{"compound": "isolated slab with 5 metal-atom layers built from bulk P21/c ZrO₂ in the (100) orientation", "system": "clean surface", "method": "HSE06 on r²SCAN+rVV10 geometries", "remark": "not checked against measurements; the k-mesh can miss a band edge", "ionization energy (IE) on the side with the higher vacuum energy [eV]": 8.20, "IE (lower-E_vac face) [eV]": 7.91, "electron affinity (EA) at the higher-vacuum-level face [eV]": 3.17, "electron affinity (EA) on the lower-vacuum-level side [eV]": 2.87, "calculated band gap Eg (counting any surface states) [eV]": 5.03}
{"compound": "IM2 along the aqueous-phase pathway for Si–N bond breaking by the H₂F₃⁻ anion in the Si(OH)₃-N(SiH₃)₂ cluster model of silicon nitride", "system": "3 further explicit waters, etchant at 1 mol/L, associative path; at this point: adduct", "method": "B3LYP-D4/C-PCM", "silicon–nitrogen separation along the bond to the leaving group [Å]": 2.149, "internuclear separation R(Si–F) of the new bond [Å]": 1.686, "∠(new ligand–central atom–leaving group) [degrees]": 176}
{"compound": "second transition state in the aqueous cleavage of the Si-Si bond of Si(SiH3)2(OH)-SiH3 (a cluster model of silicon) by HF with acetic acid", "system": "3 further explicit waters, etchant at 1 mol/L, its parts already together, associative path; at this point: Si-Si breaks and H transfer", "method": "ωB97M-V/SMD//B3LYP-D4", "Wiberg bond index of the Si–Si bond to the leaving group": 0.08, "IAO atomic charge at the Si centre [e]": 1.08, "leaving Si atom charge (IAO) [e]": -0.21}
{"compound": "aqueous GeCl(OH)₂-OGeH₃ + HF₂⁻ reaction (Ge–O cleavage, GeO₂ cluster model)", "system": "extra explicit waters: 3, etchant: 1 M, mechanism: associative", "method": "ωB97M-V/SMD//B3LYP-D4", "remark": "this method missed its lab check", "gas-phase electronic term ΔE‡_gas of the Gibbs energy of activation at 25 °C [kJ/mol]": 71.1, "continuum solvation term of the activation Gibbs energy ΔG‡ at 25 °C [kJ/mol]": -31.5, "zero-point vibrational energy (ZPVE) contribution to the Gibbs energy of activation at 25 °C [kJ/mol]": -4.6, "thermal correction to ΔH‡ at 25 °C (ZPE not included) [kJ/mol]": 2.8, "−TΔS contribution to ΔG‡ at 25 °C [kJ/mol]": -7.6}